Calculations on BSO4F in R3 with r²SCAN yield a static relative permittivity of 4.0.

With r2SCAN+rVV10, we obtain for Pb6 Te8 Zr1 in Fm-3m a static relative permittivity of 137.5.

Calculations on chalcopyrite lithium indium telluride with r2SCAN+rVV10 yield a static relative permittivity of 9.1. In the lab, it shows a static permittivity of 7.9 (tetragonal).

Calculations on P3 Pa1 Sr2 in C2/m with r2SCAN+rVV10 yield a static relative permittivity of 34.4.

With r2SCAN, with HSE06's ε∞, we obtain for Ta2VO6 in P42/mnm a static relative permittivity of 29.2.

Calculations on monoclinic tungsten(VI) oxide in P21/c with r2SCAN+U yield a static relative permittivity of 77.3. Experiment gives it a static permittivity of 300.

Calculations on B1 C3 N3 O5 Sr2 in R3 with HSE yield a static relative permittivity of 9.1.

With r2SCAN+U, with HSE06's ε∞, we obtain for O9 Ta2 V4 in P-3c1 a static relative permittivity of 18.1.

With HSE, we obtain for ordered Zr0.875Ti0.125NbO3N in P1 a static relative permittivity of 25.4.

Calculations on ordered BaHf0.375Zr0.625O3 in R-3m with r²SCAN yield a static relative permittivity of 46.7.

With r²SCAN, we obtain for Ca2GaAlO5 in Ima2 a static relative permittivity of 13.6.

Calculations on Cs1 Ga1 Hf2 O6 in Immm with r2SCANh yield a static relative permittivity of 17.9.

Calculations on Al1 Ga1 O3 in Cc with r²SCAN yield a static relative permittivity of 6.0.

Calculations on CsCN3 in P-1 with HSE yield a static relative permittivity of 5.1.

With r²SCAN, we obtain for La2 Li1 S5 Sb1 in Pnma a static relative permittivity of 35.6.

Calculations on Fe5 Nb1 O10 in P-1 with r2SCAN+U, with HSE06's ε∞ yield a static relative permittivity of 35.3.

With r2SCANh, we obtain for N3 Nd1 W1 in Pna21 a static relative permittivity of 56.6.

With r²SCAN, we obtain for Bi1 Cd1 S4 Si1 in P4/nnc a static relative permittivity of 14.6.

Calculations on O12 Sm6 Ta1 in R-3 with r2SCAN, with PBEsol's ε∞ yield a static relative permittivity of 21.5.

Calculations on O6 Po1 Ti2 in Pnma with HSE yield a static relative permittivity of 76.8.

With r2SCANh, we obtain for Cs2 Ga1 Lu1 O4 in P1 a static relative permittivity of 10.7.

Calculations on Ca2 Cr1 O6 V1 in P21/c with r2SCAN+U, with HSE06's ε∞ yield a static relative permittivity of 40.7.

With r²SCAN, we obtain for zinc silicate in Pc a static relative permittivity of 6.3. In the lab, Zn2SiO4 (willemite, R-3) shows a static permittivity of 6.6 (ceramic, millimetre-wave frequency).

With r²SCAN, we obtain for Al7 O23 P5 in P1 a static relative permittivity of 4.8.

With PBEsol+U, we obtain for manganese metavanadate in Pbcn a static relative permittivity of 27.8.

With HSE, we obtain for Li3 Nb5 O14 in R3 a static relative permittivity of 44.9.

With HSE06+D3, we obtain for CuAlSi2P4 in I-42m a static relative permittivity of 10.9.

With HSEsol, we obtain for C3 La1 Sc3 in R3c a static relative permittivity of 55.2.

With PBE0, we obtain for BeCl2 in P213 a static relative permittivity of 6.2.

With r²SCAN, we obtain for Al6 N7 Sc1 in P63 a static relative permittivity of 9.3.

With r2SCAN, with HSE06's ε∞, we obtain for Gd3 O6 Sc1 in P21/c a static relative permittivity of 44.0.

Calculations on Ac1 Ga1 N2 in P212121 with r²SCAN yield a static relative permittivity of 24.2.